DFT results

- Rb2CdF2Cl2 in I4/mmm, tetragonal, P = 4.5 GPa: vdW-DF3-opt2 (remark: without LO-TO splitting) top optical phonon 404 cm⁻¹
- Cu2AuIn in P4/mmm: optPBE-vdW elastic constant C13 97.71 GPa, elastic constant C33 112.7 GPa, elastic constant C44 46.30 GPa, Poisson's ratio (Hill average) 0.383, longitudinal speed of sound in a polycrystal 3.529 km/s, transverse speed of sound in a polycrystal 1.536 km/s
- intermetallic Ti6InSn2 in P-62m, hexagonal: PBEsol calculated band gap 0.00 eV
- Ca2VAsO7 in Cm, +1% uniaxial strain along [100]: mBEEF energy relative to the unstrained cell 0.286 meV/atom, uniaxial stress, positive in tension 0.643 GPa
- yttrium cobalt platinum carbide (Y2CoPtC) in P4/mmm, tetragonal: HSE06 lowest optical phonon at the zone centre (negative if imaginary) 12.40 cm⁻¹
- HgZn3Se4 in Amm2: r²SCAN lowest optical phonon at the zone centre (negative if imaginary) 23.15 cm⁻¹, mean lattice thermal conductivity at 300 K 2.719 W/(m K), mean lattice thermal conductivity at 300 K with a single isotope of each element 2.785 W/(m K)
- FeC2N2SeS in Cm: HSE06 (remark: not the ground state) largest spin moment on one atom 3.458 μB
- intermetallic AuCu4Ag in F-43m, cubic: HSE06 (remark: without LO-TO splitting) top optical phonon 310 cm⁻¹
- strontium aluminum carbide (SrAl2C2) in P-3m1, trigonal, biaxially strained by -0.5% in the (0001) plane: LAK energy relative to the unstrained cell 0.739 meV/atom, mean in-plane stress, positive in tension -1.553 GPa
- intermetallic YIrAl in P-62m, hexagonal: r²SCAN density of states within about 0.2 eV of the Fermi level 0.709 states/eV per atom
- 1T-hafnium diselenide: HSEsol calculated band gap 1.08 eV [experimental value: band gap 1.1 eV]
- Cu7Ge in Fm-3m: optB88-vdW density of states within about 0.2 eV of the Fermi level 0.266 states/eV per atom